Simulation summary

With r2SCAN on HSE06 geometries, we obtain for a magnesium monovacancy neighboring a nitrogen-for-oxygen substitution in magnesia (space group Fm-3m) (charge -2, spin 1/2, about C4v symmetry, nucleus: N with 5 Mg at 2.09 to 2.10 Å, part of the defect and with the most spin) (remark: in a test radical the isotropic part was over 25% off the all-electron value) an isotropic part of the nitrogen-14 hyperfine tensor of 45.0 MHz and a ¹⁴N anisotropic hyperfine constant b (A∥ = a + 2b) of 37.5 MHz.
With HISS, we obtain for Ir on In's site in zinc-blende InP (space group F-43m) (net spin 0 μB at charge +2 and 1 μB at charge +1) (remark: this method missed its lab check) a (2+/+) thermodynamic transition level above the valence band edge of 0.35 eV and a (2+/+) thermodynamic transition level below the conduction band edge of 1.38 eV.
With HSE06, we obtain for W vacancy in freestanding monolayer WSi2N4 (remark: not checked against measurements) a defect formation energy in the neutral charge state, with the W chemical potential set by bcc W of 7.99 eV.
With ωB97M-V//ωB97X-D3(BJ), we obtain for gaseous V(SH)3 (name: tris(sulfanyl)vanadium) (remark: spin-contaminated) a V 3d weight in the hole orbital created by vertical ionization of 84 %, a S 3p weight in the hole orbital created by vertical ionization of 7 %, a V 4s weight in the hole orbital created by vertical ionization of 7 % and a √⟨r²⟩ of the orbital emptied upon vertical ionization of 1.1 angstrom.